Simulation summary

Within r2SCAN, tetragonal MgLaAgSi₂ (I4̄m2, No. 119) is found to have a DOS near EF (about ±0.2 eV) of 0.417 states/eV per atom.